Task: estimate the r²SCAN+rVV10 result for Hf<sub>3</sub>Zr [Cmmm].
Answer: density of states within about 0.2 eV of the Fermi energy 1.387 states/eV per atom and mean Fermi velocity ⟨v<sub>F</sub>⟩ 4.255 10⁵ m/s

Q: What does optB88-vdW give for BaAlGaSn<sub>2</sub> [I-4m2]?
A: The density of states within about 0.2 eV of the Fermi energy is 0.432 states/eV per atom.

Task: estimate the r²SCAN-L result for Cu<sub>2</sub>STe [P-4m2].
Answer: density of states within about 0.2 eV of the Fermi energy 0.644 states/eV per atom and mean Fermi velocity ⟨v<sub>F</sub>⟩ 4.518 10⁵ m/s

Task: estimate the N12 result for TiCuB [Cmcm] (under biaxial strain of -1.5% in the (001) plane).
Answer: density of states within about 0.2 eV of the Fermi energy 0.361 states/eV per atom, strain energy 6.211 meV/atom and direction-averaged in-plane stress σ<sub>ip</sub> (positive for tension) -6.038 GPa